Simulation summary

1. amorphous In-Ga mixed oxide with a molar In-to-Ga ratio of 2:1, O atom (bonded to 3 In and 1 Ga at 2.07 to 2.20 Å), quenched structure 4, no defects: HSE06 on r2SCAN geometries (remark: such values missed their lab check; a learned potential made the glass) C_Q (e²qQ/h) of ¹⁷O -1.76 MHz
2. P21/c monoclinic phase of HfO2 with La dopants on 6.25% of cation sites and V co-dopants on 6.25%, zero stress, one Hf28La2V2O64 special quasirandom structure (SQS): DFT (PBEsol) (remark: not checked against measurements) tr(ε_∞)/3 5.21
3. amorphous In-Ga-Zn oxide (In:Ga:Zn = 3:1:1), In atom (with a share of the trapped electrons; neighbours O at 2.12, 2.13, 2.27 and 2.38 Å; nearest metal Ga at 2.76 Å; 1.62 Å from the defect) at an O vacancy (charge 0; the missing O was bonded to 2 In and 1 Ga; nearest metals In at 1.6 Å, Ga at 1.7 Å, In at 2.2 Å, In at 3.1 Å and Zn at 3.5 Å): HSE06 on r2SCAN geometries (remark: such values missed their lab check, which had only other elements; a learned potential made the glass; the sign means little, as η is near 1) ¹¹⁵In C_Q 324 MHz, η_Q 0.99
4. aqueous deprotonation with ligand loss [Ca(C2H3O2)(H2O)6]⁺ → [Ca(C2H3O2)(OH)(H2O)4] + H2O + H⁺, ligand, in any protonation state: acetate: r2SCAN-D4/SMD//B3LYP-D4 with 12 explicit outer waters (remark: the same calculation in ωB97M-V/SMD missed its lab check; the method's mean absolute error on like measurements is 2.6 log units) −log K_a at 25 °C 9.9
5. α-cristobalite SiO2(101) with a single-silanol density of 4.9 nm⁻², band of the symmetric Ru-C stretch of C bonded to O and Ru (one mode per cell) at the reacting site before the step O-Ru(C5H5)(CO)2* + H2O → O-Ru(OH)(CO)2* + CpH (earlier: RuCpEt(CO)2 binds at O-H and loses Et as C2H6), 1.6 nm² surface cell: DFT (PBEsol) (remark: such values missed their lab check in r2SCAN+rVV10; less sure, as it couples to atoms that were held) harmonic wavenumber 505 cm⁻¹
6. cubic CoSi2 (cobalt silicide) (space group Fm-3m), random vacancies on the Si sublattice, 18% of Si sites or 12.1 defects per 100 total sites, initial magnetic moments parallel: r2SCAN on PBEsol geometries (remark: the lattice partly rebuilt itself on relaxing; a cell changed shape, which a film might not allow; not fully relaxed; this functional tends to overestimate metals' moments) mean absolute local magnetic moment 0.03 Bohr magnetons, maximum magnitude of the on-site magnetic moment 0.92 Bohr magnetons
7. Si3H8 on CH3-covered, Si-terminated TaSi2(10-12) (CH3 coverage 7.9 nm⁻²), supercell area of 1.53 nm²: r2SCAN+rVV10//rev-vdW-DF2 (remark: the same calculation in rev-vdW-DF2 missed its lab check on clean surfaces; the surface itself rearranges; the layer rearranges into a lower form than its reference; an adsorbed state may be short-lived; it may split as it lands; the layer has a lower arrangement that the search missed) E_ads (negative if bound) -0.39 eV
8. β-Ga2O3 (space group C2/m), vacancy of O next to a vacancy of O, charge +1, spin 1/2, on the O site with 3 Ga at a mean 1.91 Å and the O site with 3 Ga at a mean 1.87 Å, about C1 symmetry, nucleus: Ga with 2 O at 1.90 to 1.92 Å and 1 Ga at 2.56 Å, with the most spin: hybrid DFT (HSE06) (remark: this charge is never the stable one; the sign means little, as η is near 1) nuclear quadrupole coupling constant (NQCC) of gallium-69 42.8 MHz, quadrupolar asymmetry parameter η_Q 0.91
9. a-In-Sn-Zn-O (In:Sn:Zn = 1:1:1) containing an H_i defect: DFT (r2SCAN) (remark: a learned potential made the glass; not checked against measurements; leaves out levels buried in the valence band; some of its traps are shallow in r2SCAN, and may ionise in a larger cell) standard deviation over sites of the occupied Kohn-Sham defect level, charge -1, hydroxyl beside two trapped electrons 0.31 eV
10. amorphous In-Ga oxide (In:Ga = 1:5), O atom (bonded to 3 Ga; to 2 Ga without the defect; 2.53 Å from the defect) at interstitial H (charge -1; as H on metal; nearest metals Ga at 1.5 Å, In at 2.5 Å, Ga at 2.8 Å, Ga at 2.9 Å and Ga at 3.2 Å): DFT (r2SCAN) (remark: such values missed their lab check; a learned potential made the glass; usually not the lowest form at this charge) C_Q (e²qQ/h) of ¹⁷O 5.25 MHz, η_Q 0.51
11. the gas-phase abstraction Co(EtCp)2 + H → Co(cyclo[C(CHCH3)CHCHCHCH])(EtCp) + H2: PW6B95-D3(BJ)//ωB97X-D3(BJ) (remark: the same calculation in ωB97M-V missed its lab check on transition metals' reaction enthalpies) reaction enthalpy ΔH_r (298 K) -72.1 kJ/mol
12. initially bare α-MoO3(010), after replacing 0.8 O per nm² by S, 1.29 nm² supercell: r2SCAN+rVV10 (remark: the slab may be too thin) number of broken back bonds per cell 0